{"compound": "3C-silicon carbide", "system": "substitutional vanadium on the Si site, 3C polytype, charge -1, spin 1, about Td symmetry", "method": "r²SCAN on HSE06 geometries", "spin population summed over all C atoms [electrons]": 0.03, "spin population summed over all Si atoms [electrons]": 0.21, "spin population summed over all V atoms [electrons]": 1.76}
{"compound": "cubic diamond (carbon)", "system": "Ir(C) defect, charge 0, spin 1/2, about C3v symmetry", "method": "DD-PBE0 on HSE06 geometries", "spin population summed over all C atoms [electrons]": 0.71, "spin population summed over all Ir atoms [electrons]": 0.29}
{"compound": "monoclinic zirconia", "space_group": "P2₁/c", "system": "C(O)–Si(Zr) pair, charge +3, spin 1/2, on the O site with 3 Zr at a mean 2.09 Å, about C1 symmetry", "method": "DFT-HSE06", "spin population summed over all C atoms [electrons]": 0.55, "spin population summed over all O atoms [electrons]": 0.29, "spin population summed over all Si atoms [electrons]": 0.02, "spin population summed over all Zr atoms [electrons]": 0.13}
{"compound": "HZO", "space_group": "Pc", "system": "C(O)–La(Zr) pair, polar orthorhombic phase, Hf and Zr in alternate (001) planes, charge 0, spin 1/2, on the O site with 1 Hf and 2 Zr at a mean 2.11 Å, about C1 symmetry", "method": "DFT-HSE06", "spin population summed over all C atoms [electrons]": 0.69, "spin population summed over all Hf atoms [electrons]": 0.01, "spin population summed over all La atoms [electrons]": 0.02, "spin population summed over all O atoms [electrons]": 0.25, "spin population summed over all Zr atoms [electrons]": 0.03}